Crystal & Space group & Case & Functional & Remark & Work function [eV] \\
\hline
tetragonal La$_{2}$Au$_{2}$Ga (100) surface & P4/mbm & 3.9-Å-thick slab & HSE & - & 3.44 \\
monoclinic Co$_{2}$Ag$_{2}$Cu (001) surface & C2/m & 5.5-Å-thick slab & GGA-PBEsol & - & 4.55 \\
trigonal Ba$_{6}$NiCu (11-20) surface & P-31c & 7.6-Å-thick slab & r²SCAN & - & 2.26 \\
Hf2Co6B & Fm-3m & (111) surface, 8.6 Å film & r²SCAN & - & 4.70 \\
hexagonal Y$_{6}$RuGa$_{2}$ (10-10) surface & P-62m & 20.0-Å-thick slab & r²SCAN & - & 2.97 \\
Ca3Pt4Si2 & C2/m & (010) surface, 4.2 Å film & GGA-PBEsol & - & 3.48 \\
Y3PdAg2 & P4/mmm & (110) surface, 7.5 Å film & r²SCAN & - & 3.26 \\
IrN2 & P21/c & (010) surface, 4.9 Å film & r²SCAN & - & 5.76 \\
rhombohedral LaFe (11-20) surface & R-3m & 7.9-Å-thick slab & r²SCAN & doubtful & 2.99 \\
Ag5Cu4 & P-3m1 & (10-11) surface, 9.5 Å film & GGA-PBEsol & - & 4.41 \\
Ti3AsSe3 & P63/m & (0001) surface, 8.8 Å film & r²SCAN & - & 4.53 \\
SrMnSi & - & (100) thin film, roughly 10 angstroms thick, using the ordered phase's crystallographic axes, outermost strontium atoms replaced by calcium & r²SCAN & - & 3.41 \\